Computed values

Task: estimate the DFT-PBEsol result for a (001) thin film of Co7Ti2 (about 12 Å thick, with Ni for the outermost Co).
Answer: mean distance to the nearest neighbour 2.349 Å, height between the outermost atoms 9.802 Å and distance from a replaced site to the nearest atom of the rest of the film 2.390 Å

Q: What does DFT-r2SCAN give for BaAsF(001) [Cmcm] (4.3 Å film)?
A: The mean distance to the nearest neighbour is 2.457 Å, the distance between the film's outermost nuclei is 2.147 Å and the shortest distance between two atoms is 2.290 Å.